crystal & case & theory & remark & result \\
\hline
O interstitial in amorphous InGaZnO$_{4}$ & site relaxing to a peroxide at q = 0, with O–Ga = 1.84 Å and O–In = 2.18 Å on one O, O–Zn = 1.98 and 2.02 Å on the other & HISS & a learned potential made the glass; not checked against measurements, and a related check on crystals missed; a single hole may be bound too weakly; one site in one model & transition level below conduction band (0/-1) 0.91 eV; transition level below conduction band (-1/-2) 1.78 eV; transition level above valence band (0/-1) 2.65 eV; transition level above valence band (-1/-2) 1.77 eV \\
V_O in a-In-Zn-O (In:Zn = 5:1) & 174-atom model no. 3 & HSE06 (relaxed in HSE06) & a learned potential made the glass; not checked against measurements; the RPA puts such levels lower in energy; corrected for the glass's own relaxation & transition level below conduction band (+2/0, between each charge's most stable site) -0.59 eV \\
Cl_O in amorphous In-Ga oxide (In:Ga = 1:1) & O site with Ga–O = 1.83 Å and In–O = 2.09, 2.10 Å before defect formation & DD-PBE0 & a learned potential made the glass; not checked against measurements; one site in one model; the ion has left its site, so it's more like an interstitial near a neutral vacancy & transition level below conduction band (+1/-1) -0.02 eV \\
interstitial O in amorphous In-Ga-Zn oxide (In:Ga:Zn = 2:1:2) & at a site where it rests at charge 0 as a peroxide ion, with O bonded to Ga at 1.88 Å, Zn at 2.01 Å, and O bonded to In at 2.12 Å, Zn at 2.16 Å, In at 2.50 Å & DD-PBE0 & a learned potential made the glass; not checked against measurements, and a related check on crystals missed; a single hole may be bound too weakly; one site in one model & transition level below conduction band (0/-1) 0.75 eV; transition level below conduction band (-1/-2) 1.60 eV; transition level above valence band (0/-1) 2.48 eV; transition level above valence band (-1/-2) 1.64 eV \\